Computed values

PW91 run on CrNbN2 (P4/mmm), +1.6% uniaxial strain along [001] finished: electronic density of states near the Fermi level (within about 0.2 eV) = 0.456 states/eV per atom, mean carrier speed at the Fermi energy = 5.930 10⁵ m/s, spin polarisation near the Fermi level = 7.34 %, largest local spin magnetic moment μ_spin = 2.729 Bohr magnetons